At the rev-vdW-DF2+U level, ErFe2Si2 (No. 139) shows a net moment of 0.67 μB per atom.